Computed values

TiNiSi2 in #31 (-0.8% equibiaxial strain in (001)) was studied in CHGNet 0.3.0 (machine-learned potential) (remark: doubtful: it relaxed to a cell whose proportions differ from the given one's by over 8%), where its atomic volume equals 13.2 Å^3/atom.
Ta4VC5 in #12 (external pressure of 6 GPa) was studied in MACE-MPA-0 (machine-learned potential), where its atomic volume equals 10.6 Å^3/atom.
LaCrGe3 in P63/mmc (+3% uniaxial strain along [11-20]) was studied in PET-OMat-S (machine-learned potential), where its ΔE vs. the undeformed cell equals 8.070 meV per atom and its uniaxial normal stress (compression negative) equals 4.198 GPa.
CuZnS2 in P-6m2 was studied in r²SCAN+D3(BJ), where its average DOS within approximately ±0.4 eV of the Fermi level equals 0.303 states/eV per atom, its spin polarization near EF equals 12.93 % and its highest spin magnetic moment among all atomic sites equals 0.353 μB.
Within PET-OMat-S (machine-learned potential), Ti2PtCu in #123 is found to have a Voigt–Reuss–Hill shear modulus of 31.84 GPa, a Young's modulus (Voigt–Reuss–Hill average) of 89.32 GPa, an elastic tensor component C11 of 172.8 GPa, an elastic tensor component C12 of 153.4 GPa, an elastic tensor component C13 of 143.7 GPa and an elastic tensor component C33 of 158.3 GPa.
Within PBEsol, a sheet of NbTe2 is found to have a work function of 5.06 eV.
HfZrSnSe6 in #156 was studied in LAK (remark: doubtful: it includes the strain energy of another functional's geometry), where its ΔEf equals -1.09 eV per atom.
AuPdSn2 in #162 (external pressure of 2 GPa) was studied in PET-OMat-S (machine-learned potential), where its atomic volume equals 21.6 Å^3/atom.
SrLaFeTiO6 in #216 (uniaxial strain ∥ [111]: +0.75%) was studied in CHGNet 0.3.0 (machine-learned potential), where its ΔE vs. the undeformed cell equals -1.922 meV per atom and its uniaxial normal stress (compression negative) equals 0.590 GPa.
Ga3AlP2Bi2 in #38 was studied in PBE (remark: without LO-TO splitting), where its highest phonon wavenumber at q = 0 (without LO–TO splitting) equals 365 cm^-1.
Si3Ge3N8 in #6 (+2.25% biaxial strain parallel to (010), zero out-of-plane strain) was studied in PBEsol, where its mean in-plane stress (negative in compression) equals 10.81 GPa.
Within vdW-DF, PbSnTe2 in #123 is found to have a minimum optical phonon frequency ω_min at the Γ point (imaginary modes negative) of -49.34 cm^-1.